Simulation summary

1. Al3InN4 in Cm: HSE06@PBE computed bandgap energy 3.48 eV
2. NbTaLi2O6 in Fm-3m: PBE computed bandgap energy 2.06 eV
3. AlBN2 in C2/m, at 3 GPa: HSE06@PBE computed bandgap energy 4.11 eV
4. SnVS3Se in P3m1: PBE+D3(BJ) computed bandgap energy 0.00 eV
5. InGaO3 in C2/m: r2SCAN computed bandgap energy 2.09 eV; vs measured: band gap = 3.3 eV (β-Ga2O3 type, approximate)
6. Al3B5Si in Amm2: r²SCAN+D3(BJ) computed bandgap energy 0.00 eV
7. CoKF3 in P4/mmm: AM05 computed bandgap energy 0.00 eV
8. GeHf3O8 in Amm2: HSE06@PBE computed bandgap energy 4.06 eV